DFT results

| Formula | Case | Functional | Remark | Ea(from adsorbed state, 400 °C) in the Arrhenius rate law [eV] | log10 of the pre-exponential factor for the reaction from the adsorbed state in s⁻¹ at 400 °C | log10(k/s⁻¹) from the adsorbed state at 400 °C | lg(k_rev/s⁻¹), T = 400 °C | log10 γ (γ = reaction probability per collision) at 400 °C |
|---|---|---|---|---|---|---|---|---|
| amorphous SiO2 with 4.1 OH per nm² | reaction O-H* + WCl5 → O-WCl4* + HCl at a full inhibitor layer of bis(dimethylamino)dimethylsilane (bound by SiMe2(NMe2)2 + H* → SiC4H12N* + C2H7N; 2.1 per nm²), 1.45 nm² cell, gas at 10 Pa | transition-state theory on r²SCAN+rVV10 | not checked against measurements; an unconfirmed saddle; one patch of a glass that a learned potential made; the slab has a lower form; with estimated vibrations | 1.13 | 13.2 | 4.8 | 11.5 | -4.9 |